Calculated properties

Formula  Space group  System  Method  Remark  Result
fluorinated α-Al2O3(0001), with 10.2 F per nm²  -  ligand transfer F* + SiCl3(CH3) → Cl* + SiFCl2(CH3), which hands Cl to a top Al atom (originally bonded to 2 O and 2 F), 1.37 nm² cell  ωB97M-V//r2SCAN+rVV10  r2SCAN+rVV10 missed its lab check on barriers; a more strongly bound state lies off this path; the barrier may be largely the molecule's release from another site; the starting site has a lower form  overall barrier including desorption (largest rise from any state to a later one) 0.60 eV
clean m-HfO2(001)  -  surface Hf atom (bonded to 4 O and H; 0.9 Å below the adsorbate-free surface's top heavy atom) beside intact adsorbed B2H6, coverage 0.95 per nm²  r2SCAN on r2SCAN+rVV10 geometries  the surface is metastable, as it has a lower form; at best metastable, as a reacted form is lower; a bond of the surface opens  ground-state Bader charge of Hf 2.50 e; atoms-in-molecules (AIM) charge on Hf with the core vacancy present and its charge counted 2.63 e
outward P diffusion at the Al-terminated (110) facet of γ-TiAl  -  indices of the four-atom cell, 1.5 P atoms/nm², from its most stable site up to 2.15 Å deep to that on the surface  rev-vdW-DF2  not checked against measurements; the saddle leads to a state with a displaced host atom; not the effective barrier, as the route passes a lower minimum that would trap the atom  saddle-point energy relative to the initial site, ZPE not included 0.34 eV
interstitial H near the interface of SiO2 on relaxed Si0.75Ge0.25(001)  -  8.6 Å into the Si0.75Ge0.25 from interface 1, bonded to 2 Si at charge +1, bonded to 1 Si at charge -1  HISS  one site in one model; shallow levels aren't counted; its depth differs with its charge  lowest-energy charge state with the Fermi level at the Si0.75Ge0.25 valence band edge 1 e; lowest-energy charge state with the Fermi level at the Si0.75Ge0.25 CBM -1 e
monoclinic zirconia  -  silicon-germanium pair (Si_Zr–Ge_Zr), charge +1, spin 1/2, about C1 symmetry, nucleus: Zr with 7 O at 2.04 to 2.27 Å, 2.25 Å from the atom with the most spin  PBEsol on HSE06 geometries  the sign means little, as η is near 1  C_Q(⁹¹Zr) 18.6 MHz
the gas-phase dissociative ionization e⁻ + Pt(CO)3(PMe3) → Pt(CO)2(PMe3)⁺ + CO + 2 e⁻  -  -  r2SCAN-D4//ωB97X-D3(BJ)  not checked against measurements  thermochemical threshold at 0 K 7.97 eV
Ge–Ge bond rupture on OH⁻ attack in aqueous medium (germanium represented by the cluster Ge(OH)2F–GeH3)  -  3 further explicit waters, etchant at 1 mol/L, associative path  r2SCAN-D4/SMD//B3LYP-D4  this method missed its lab check  Gibbs free energy of intermediate 3 (bond cleaved, new group on the central atom) relative to the separated reactants at 25 °C 49.7 kJ mol⁻¹; TS4 Gibbs energy ΔG referenced to the separate reactants at 25 °C (transfer of hydrogen) 43.6 kJ mol⁻¹; Gibbs energy ΔG of the post-reactive complex relative to the reactants at infinite separation (25 °C) -35.6 kJ mol⁻¹
titanium disilicide  Cmcm  freestanding (010) thin film (t = 2.25 nm), 16 atomic layers, both faces Si-terminated and cut 1.99 Å above the next Ti layer  r2SCAN  not checked against measurements  excess energy with respect to bulk at 0 K with diamond-cubic silicon as the reference for surplus atoms 0.151 eV atom⁻¹; excess energy normalized by nominal surface area (T = 0 K, extra atoms referred to diamond-phase Si) 1.92 J m-2
ruthenium  P63/mmc  manganese as a solute on the (0001) face, unreconstructed, with the B step (close-packed, with a triangular microfacet), on the vicinal (01-19) surface with terraces 10.5 Å wide on average, between A and B steps in turn, one Mn per 8.1 Å of step, with Mn in place of a top-layer Ru atom at the step's foot  RPBE on rescaled PBEsol geometries  -  Mn magnetic moment 2.6 μ_B
amorphous Ga2O3  -  O atom (neighbours Ga at 1.80 Å (which has 4 O), Ga at 1.83 Å (4 O), Ga at 1.92 Å (5 O)), defect-free, quenched sample 5, 1 eV broadening, energy scale calibrated to ZnO's measured peak  r2SCAN with half a core hole  such values missed their lab check; a learned potential made the glass  leading-edge position of the O K-edge XAS at σ_abs = 0.25 Mb 533.10 eV; center of gravity of the O K-edge absorption from 528 to 548 eV 539.70 eV; X-ray absorption peak energy E_p (O K edge, 1st of 3 peaks) 535.4 eV; energy position of oxygen K-edge XANES peak 2 of 3 539.9 eV; O K-edge XAS peak energy E_peak (3rd of 3) 543.3 eV
amorphous HfO2 between TiN(001) electrodes  -  O atom (bonded to 2 Hf at 1.92 to 2.01 Å with an angle of 130°; 2.6 Å from the defect's centre; 4.2 Å into the amorphous HfO2 from the electrode's outer plane) at F on O's site (2.0 Å into the amorphous HfO2 from the electrode's outer plane) in a stack  r2SCAN ΔSCF  atoms' shifts narrowly missed their lab check; one small model of the interface; the stack has a lower, rebuilt form; the shift's zero is unsure by a few tenths of an eV  O 1s XPS peak shift toward higher binding energy relative to the mean line of defect-free a-HfO2 at 3–5.5 Å from the metal -0.45 eV
glassy In2O3  -  In atom (bonded to 6 O; 2.48 Å from the defect) at interstitial H (charge -1; as a hydroxyl; nearest metals In at 2.5 Å, In at 2.6 Å, In at 2.7 Å, In at 2.8 Å and In at 2.9 Å)  HSE06 on r2SCAN geometries  such values missed their lab check, which had only other elements; a learned potential made the glass; it may ionize in a larger cell; metals trap two of the electrons, and in HSE06 such forms are almost never as stable as charge +1; includes a lasting rearrangement of the glass  quadrupole coupling constant C_Q of ¹¹⁵In 139 MHz
the gas-phase protolysis Nb(NH2)2Cl3 + NH3 → Nb(NH2)3Cl2 + HCl  -  -  transition-state theory with Eckart tunneling on r2SCAN-D4//ωB97X-D3(BJ)  the same calculation in ωB97M-V missed its lab check on rates  log10 of the bimolecular rate constant in cm³/(molecule·s) at 100 °C (high-pressure limit) -18.3; log10 of the bimolecular rate constant in cm³/(molecule·s) at 200 °C (high-pressure limit) -16.8; log10 of the bimolecular rate constant in cm³/(molecule·s) at 300 °C (high-pressure limit) -16.1; log10 of the bimolecular rate constant in cm³/(molecule·s) at 400 °C (high-pressure limit) -15.7
clean (010)-oriented NiSi surface (Pnma convention, b shorter than a and c)  -  surface Ni atom (bonded to 4 Si, and to C and Co of the adsorbate; 0.1 Å above the adsorbate-free surface's top heavy atom) beside intact adsorbed CoCp(CO)2, coverage 0.89 per nm²  PBEsol ΔSCF on r2SCAN+rVV10 geometries  its lab check passed, but had no case like this; the thin slab distorts; the surface is metastable, as it has a lower form; partly dissociated, with a bond stretched by over 18%; its calibration, in a metal, may not carry over  Ni 2p3/2 binding energy (referenced to the Fermi level, calibrated to one measured line) 853.02 eV
V_O near the interfaces of a HfO2/SiO2 bilayer on Si(001)  -  0.1 Å into the amorphous HfO2 from interface 3, the second interface of SiO2 with HfO2, at a site bonded to 2 Hf + 1 Si  TASK  one site in one model; one charge is only metastable; a lower structure may be missing; the same calculation in HSE06 missed its lab check  E(+2/0) − E_V, with E_V of Si -0.07 eV
bare RuAl(110)  -  ordered monolayer of the phosphonic acid C11H23O3P (R-PO(OH)2 → RPO3H* + ½ H2, R = undec-10-enyl)  rev-vdW-DF2  not checked against measurements; r2SCAN+rVV10's magnetism here may be an artefact; a small difference, which magnifies errors  differential reaction energy per molecule from 3.19 to 3.99 molecules/nm² (negative = favorable) -2.4 eV
pristine Ni(111)  -  O atom (in ClMoO2; bonded to Mo, and to Ni of the surface; one of 2 alike) of the adsorbed product of the step MoO2Cl2 → MoO2Cl* + Cl*, coverage 1.20 per nm²  PBEsol ΔSCF on r2SCAN+rVV10 geometries  its lab check passed, but had no case like this; the product may have lower forms  O 1s binding energy (referenced to the Fermi level, calibrated to one measured line) 530.20 eV
InSb (F-43m) with C on 1.56% of the Sb sites (2.3×10²⁰ cm⁻³)  -  periodic array of neutral dopants, at the undoped r2SCAN+rVV10 lattice, no spin-orbit coupling  LAK on r2SCAN geometries  not checked against measurements  root-mean-square matrix element for hole scattering by dopants, multiplied by the cell volume, at wavevector transfer 0.42 Å⁻¹ and 0.18 eV from the band edge 13 eV Å³
amorphous ternary oxide containing indium and zinc in a mole ratio of 1 to 3  -  O atom (bonded to 1 In and 2 Zn; 2.72 Å from the defect) at interstitial H (charge +1; as a hydroxyl; nearest metals Zn at 2.2 Å, Zn at 2.5 Å, In at 2.7 Å, In at 2.8 Å and Zn at 2.8 Å)  LAK on r2SCAN geometries  such values missed their lab check; a learned potential made the glass  C_Q(¹⁷O) 3.34 MHz
interstitial H in a-InGaZnO4 cooled at a rate of 3 K ps⁻¹  -  168-atom sample no. 6  HSE06 + transition-state theory with r2SCAN prefactors  a learned potential made the glass; the activation energy is too high, to judge by measurements  activation energy of the defect's diffusivity at charge +1, 100 to 400 °C 1.30 eV; log D_0 (base 10, D_0 in cm²/s) from the Arrhenius relation D = D_0 exp(-E_a/kT), q = +1, 100 to 400 °C -1.6
HfZrO4  Pc  interstitial N, net spin 0 μB at charge +5 and 1 μB at charge +4, in a metastable form at charge +4  HSE06  one charge is never the lowest (negative U); an unsure charge correction; a lower structure may be missing  ε(5+/4+) − E_v 0.98 eV; E_c − ε(5+/4+) 4.64 eV
reactant complex of the gas-phase abstraction Ir(Me-amd)(CO)2 + O → Ir(CH3NC(CH3)NCH2)(CO)2 + OH  -  triplet; Me-amd: N,N'-dimethylacetamidinate  r2SCAN-D4//ωB97X-D3(BJ)  not checked against measurements  enthalpy relative to the separated reactants at 298 K -145.7 kJ mol⁻¹
FeF3(01-12) at its fivefold site  -  reaction Fe(acac)2* + F* + Sn(acac)2(g) → Fe(acac)3* + SnF(acac)(g) at a top Fe atom (originally bonded to 5 F), 1.33 nm² cell  RPBE//r2SCAN+rVV10  not checked against measurements; a state may be metastable; crowded by its periodic images  reaction energy of the ligand uptake step 2.29 eV
bixbyite yttrium oxide  -  nickel on the yttrium site, on the Y site with 6 O neighbours at a mean 2.28 Å, net spin 2 μB at charge -1 and 1 μB at charge -2, in a metastable form at charge -1  r2SCAN  one vibration describes it poorly; such barriers missed their lab check, and real ones can be far lower  classical electron capture barrier at charge -1 from the configuration coordinate diagram 0.11 eV
zincblende gallium arsenide  F-43m  vacancy-zinc pair (V_Ga–Zn_Ga), net spin 1 μB at charge -1 and 0 μB at charge -2  r2SCAN  the same atoms are lower as another defect; the spin is unsure; the pair isn't bound at some charges; such values missed their lab check  energy released on relaxing charge state -2 from the equilibrium geometry of charge state -1 to its own 0.23 eV
diamond-cubic germanium  -  vacancy-gallium pair (V_Ge–Ga_Ge), at the measured lattice, charge -2, spin 1/2, about Cs symmetry, nucleus: Ge with 4 Ge at 2.45 to 2.51 Å, 4.47 Å from the atom with the most spin, mean of 2 alike  HSE06  probably depends on the cell's size; sensitive to the k-mesh  ∫(ρ↑ − ρ↓) dV over the atom's Voronoi cell 0.012 electrons; net s-electron spin within the atom's projector augmented-wave sphere 0.001 electrons; N_p↑ − N_p↓ in the atom's PAW sphere 0.007 electrons
clean InAs(001) with the β2(2×4) reconstruction  -  reaction AsH2C(CH3)3(g) → AsHC(CH3)3* + H* (dissociative adsorption; AsHC(CH3)3 goes to the In atom and H to the As atom) at a threefold atom at the trench's edge and the dimer atom that it bears (bare In and bare As), 2.96 nm² cell  r2SCAN+rVV10  -  change in activation energy on including ZPE, with the adsorbed state as the initial state -0.10 eV; zero-point energy correction to the transition-state energy relative to the separated reactants -0.09 eV; ZPE contribution to the adsorption energy of the precursor state before reaction 0.01 eV; change in zero-point energy from the separated reactants to the product 0.00 eV
hydroxylated α-cristobalite SiO2(101) (single silanols, 4.9 OH/nm²)  -  band of the bend of OH bonded to Si (mixed with the Si-O stretch of OH bonded to Si; motion of the slab's own bonds; the 3rd highest in wavenumber of 3 such; one mode per cell) at the reacting site after the step O-H* + Mo(NtBu)2(NMe2)2 → O-Mo(NtBu)2(NMe2)* + HNMe2, 1.6 nm² cell  PBEsol  such values missed their lab check in r2SCAN+rVV10; the product may have lower forms  ω_harm 876 cm-1
cassiterite (tin dioxide)  -  aluminum-aluminum pair (Al_Sn–Al_Sn), charge -1, spin 1/2, about Cs symmetry, nucleus: Sn with 6 O at 2.05 to 2.10 Å, 4.69 Å from the atom with the most spin, mean of 2 alike  PBEsol on HSE06 geometries  -  ∫(ρ↑ − ρ↓) dV over the atom's Voronoi cell 0.000 electrons
Ga_Ni substitutional defect in amorphous Ni55W45  -  mean over sites  RPBE on r2SCAN geometries  not checked against measurements; a learned potential made the glass  substitution energy with bulk Ga and bulk Ni as reference states -0.16 eV
InP (space group F-43m) doped with 6.1×10²⁰ cm⁻³ Hg occupying 3.12% of the In sublattice  -  periodic array of neutral dopants, at the undoped r2SCAN+rVV10 lattice, no spin-orbit coupling  TASK on r2SCAN geometries  not checked against measurements  Fermi level penetration into the valence band (rigid bands of the pure host, same hole density) 0.183 eV; D(E_F) for rigid bands of the pure host at matched hole density 5.1e+21 per eV per cm³
wurtzite Zn0.67Mg0.33O with Ga on 8.33% of the cation sites and compensating vacancies on 4.17% of the cation sites  -  stress-free, one quasi-random Zn26Mg16Ga4O48 cell, uniform polarization reversal through the layered hexagonal structure  LDA  -  P_sp (half the switching charge along c) 76.3 μC/cm2